Computed values

r2SCAN predicts that an O atom (bonded to 2 In and 1 Ga; 3.03 Å from the defect) at an O vacancy holding one H (charge +1; as H on metal; the missing O was bonded to 2 In and 2 Ga; nearest metals Ga at 2.1 Å, In at 2.2 Å, Ga at 2.4 Å, In at 2.9 Å and In at 3.4 Å) in amorphous oxide of In and Ga in the atomic ratio 1:1 (remark: not checked against measurements; a learned potential made the glass; the structure isn't a minimum in HSE06; without the cell's charged background, about 0.2 eV higher per unit of positive charge; with the core hole its sign may differ) has an initial-state O 1s binding-energy shift (relative to its element's mean in the defect-free film) of -0.01 eV and an initial-state O 1s binding-energy shift (relative to the same atom without the defect) of 0.06 eV.
r2SCAN predicts that an O atom (bonded to 1 In and 2 Ga; 2.59 Å from the defect) at interstitial H (charge -1; as a hydroxyl; nearest metals Ga at 2.5 Å, Ga at 2.5 Å, Ga at 2.8 Å, In at 2.8 Å and In at 3.0 Å) in amorphous multicomponent oxide with In, Ga and Zn cations in a mole ratio of 1:2:1 (remark: not checked against measurements; a learned potential made the glass; it may ionize in a larger cell; metals trap two of the electrons, and in HSE06 such forms are almost never as stable as charge +1; includes a lasting rearrangement of the glass; without the cell's charged background, about 0.2 eV higher per unit of positive charge; with the core hole its sign may differ) has an initial-state O 1s binding-energy shift (relative to its element's mean in the defect-free film) of 0.24 eV and an initial-state O 1s binding-energy shift (relative to the same atom without the defect) of 0.18 eV.
r2SCAN predicts that an O atom (bonded to 2 In and 2 Zn; 3.44 Å from the defect) at an O vacancy (charge 0; the missing O was bonded to 4 Zn; nearest metals Zn at 1.4 Å, Zn at 1.6 Å, Zn at 1.7 Å, Zn at 2.3 Å and Zn at 3.1 Å) in amorphous oxide of In and Zn in the atomic ratio 1:2 (remark: not checked against measurements; a learned potential made the glass; with the core hole its sign may differ) has an initial-state O 1s binding-energy shift (relative to its element's mean in the defect-free film) of -0.11 eV and an initial-state O 1s binding-energy shift (relative to the same atom without the defect) of -0.08 eV.
r2SCAN predicts that an O atom (bonded to 1 In and 2 Ga; 3.03 Å from the defect) at an O vacancy with one H 3.5 Å away (charge -1; as H on metal; the missing O was bonded to 3 In and 1 Ga; the metals nearest to the vacant site are In at 1.6 Å, In at 1.8 Å, In at 2.2 Å, Zn at 3.5 Å and Ga at 3.6 Å) in InGaZnO4 (amorphous) (remark: not checked against measurements; a learned potential made the glass; metals trap two of the electrons, and in HSE06 such forms are almost never as stable as charge +1; without the cell's charged background, about 0.2 eV higher per unit of positive charge; with the core hole its sign may differ) has an initial-state O 1s binding-energy shift (relative to its element's mean in the defect-free film) of 0.20 eV and an initial-state O 1s binding-energy shift (relative to the same atom without the defect) of 0.11 eV.
r2SCAN predicts that an O atom (bonded to 2 Ga and 1 Zn; 2.88 Å from the defect) at an O vacancy holding one H (charge -1; as H on metal; the missing O was bonded to 2 Ga and 1 Zn; nearest metals Ga at 1.6 Å, Zn at 1.7 Å, Ga at 1.9 Å, Ga at 2.9 Å and Zn at 3.4 Å) in amorphous multicomponent oxide with In, Ga and Zn cations in a mole ratio of 1:3:2 (remark: not checked against measurements; a learned potential made the glass; it may ionize in a larger cell; metals trap two of the electrons, and in HSE06 such forms are almost never as stable as charge +1; without the cell's charged background, about 0.2 eV higher per unit of positive charge; with the core hole its sign may differ) has an initial-state O 1s binding-energy shift (relative to its element's mean in the defect-free film) of 0.07 eV and an initial-state O 1s binding-energy shift (relative to the same atom without the defect) of 0.12 eV.
r2SCAN gives an O atom (bonded to 1 In and 2 Ga; 3.05 Å from the defect) at an O vacancy (charge +2; the missing O was bonded to 3 In and 1 Ga; nearest metals In at 2.3 Å, In at 2.3 Å, Ga at 2.5 Å, In at 2.9 Å and Ga at 3.6 Å) in amorphous oxide of In and Ga in the atomic ratio 1:2 (remark: not checked against measurements; a learned potential made the glass; includes a lasting rearrangement of the glass; without the cell's charged background, about 0.2 eV higher per unit of positive charge; with the core hole its sign may differ) an initial-state O 1s binding-energy shift (relative to its element's mean in the defect-free film) of -0.03 eV and an initial-state O 1s binding-energy shift (relative to the same atom without the defect) of 0.04 eV.
r2SCAN predicts that an O atom (bonded to 3 In and 1 Ga; 2.82 Å from the defect) at interstitial H (charge -1; as a hydroxyl; nearest metals Ga at 2.4 Å, In at 2.6 Å, In at 2.7 Å, In at 2.8 Å and In at 2.9 Å) in amorphous oxide of In and Ga in the atomic ratio 3:1 (remark: not checked against measurements; a learned potential made the glass; metals trap two of the electrons, and in HSE06 such forms are almost never as stable as charge +1; includes a lasting rearrangement of the glass; without the cell's charged background, about 0.2 eV higher per unit of positive charge; with the core hole its sign may differ) has an initial-state O 1s binding-energy shift (relative to its element's mean in the defect-free film) of -0.37 eV and an initial-state O 1s binding-energy shift (relative to the same atom without the defect) of 0.23 eV.
r2SCAN predicts that an O atom (neighbours Ga at 1.92 Å (which has 4 O), Ga at 1.94 Å (4 O), Ga at 2.02 Å (4 O), Zn at 2.05 Å (4 O); 3.96 Å from the defect) at an O vacancy (charge +2; the missing O was bonded to 2 Ga and 1 Zn; nearest metals Ga at 2.0 Å, Ga at 2.1 Å, Zn at 2.5 Å, Ga at 3.3 Å and Ga at 3.4 Å) in amorphous oxide of Ga and Zn in the atomic ratio 1:1 (remark: not checked against measurements; a learned potential made the glass; without the cell's charged background, about 0.2 eV higher per unit of positive charge; with the core hole its sign may differ) has an initial-state O 1s binding-energy shift (relative to its element's mean in the defect-free film) of 1.03 eV and an initial-state O 1s binding-energy shift (relative to the same atom without the defect) of 1.25 eV.